With rev-vdW-DF2, we obtain for Hf(CH2)(CH3)Cp2 adsorbed on Si-terminated HfSi(210) (axes b < c < a) a longest C-C bond length within the adsorbate of 1.43 Å.

With rev-vdW-DF2, we obtain for ring adsorbate cyclo[CH(SiH)CHCHCHCH] on TiSi2 (C54)(131) (Si/Ti-terminated, a < b < c) (remark: some starts fell apart, so it may be short-lived) a longest C-C bond length within the adsorbate of 1.49 Å.